[r2SCAN+rVV10] TiSi2O6 [C2/c, No. 15]: change of the mean refractive index with pressure = 20.86 10⁻³ per GPa, largest stress-optic coefficient = 19.5 per TPa, largest Brillouin figure n⁷p²/ρv = 324.7 10⁻⁹ m² s/kg
[r²SCAN] AlBePd2 [P4/mmm, No. 123]: net moment = 0.00 μB/atom
[r²SCAN] BeIr2LuB [Cmcm, No. 63]: volume = 13.8 Å³/atom
[HSE06] CsTa(BO3)2 [R-3m]: static permittivity = 9.6
[r2SCAN+rVV10] AgLiBr2 [Pmc21, No. 26]: depth of the polar well = -20.3 meV per atom, barrier to reversing the polarisation = 26.4 meV per atom
[r²SCAN] RuLaN2 [P4/mmm, No. 123]: volume = 14.1 Å³/atom
[r²SCAN] PdNb2 [Fmmm, No. 69]: net moment = 0.00 μB/atom
[r²SCAN] Cu2Ba [P-3m1, No. 164]: density = 4.56 g/cm³, cohesive energy = 3.19 eV/atom